GaIn₃NAs₃ in #160, under an applied pressure of 4 GPa; GFN1-xTB (tight binding); V/N 22.3 Å³/atom